double perovskite yttrium nickel manganite | r²SCAN | E_form: -2.86 eV per atom
rhombohedral RhFeCa3O6 (space group R-3c) | HSE06 | calculated smallest direct band-gap energy Eg,dir: 2.81 eV | calculated band gap including spin-orbit coupling: 2.79 eV
tetragonal In6Ni4Y (space group I-42m), (112) face, non-spin-polarized | r²SCAN | surface energy: 1.28 J/m2
Y16AlSi31 (space group Fmm2) | r²SCAN | mean atomic volume: 19.2 Å3/atom
MgGa35N36 (space group P3m1), no spin | r²SCAN | theoretical density: 6.00 g/cm3 | crystal binding energy relative to isolated atoms: 4.43 eV per atom | N(EF): 0.14 per eV per atom
rhombohedral Ta4Ba3O12F2 (space group R-3m) | r²SCAN | shear modulus: 96 GPa | modulus of elasticity: 237 GPa
MgNiIn4 (space group I4/mcm), (102) surface, no spin | r²SCAN | work function: 4.06 eV
Na8Tl7Ni8SbF48 (space group P3), (10-11) surface | r²SCAN | surface energy: 0.42 J/m2
monoclinic ZrBi8Y7Ca8Se32 (space group C2/m) | r²SCAN | shear modulus: 28 GPa | modulus of elasticity: 69 GPa
InTi2C MAX phase | r2SCAN+rVV10 | shear modulus: 109 GPa | modulus of elasticity: 261 GPa
orthorhombic dilithium cuprate (space group Immm) | r²SCAN | shear modulus: 50 GPa | modulus of elasticity: 129 GPa
monoclinic BiYCa2O6 (space group P21/c), neutral Bi vacancy (V_Bi) | r²SCAN | vacancy-induced Δμ_tot: 1 μ_B
rhombohedral SnLiTe2 (space group R-3m) | r²SCAN | mean atomic volume: 27.7 Å3/atom
Er3InN (space group Pm-3m), (210) surface | r²SCAN | work function: 3.36 eV
triclinic Ag4NiIr3S8O32 (space group P-1) | r2SCANh (remark: the magnetic order is undecided) | total magnetic moment per atom: 0.02 Bohr magnetons per atom
tetragonal NiBi2O6 (space group P42/mnm), (111) face | r²SCAN | surface energy: 0.96 J/m2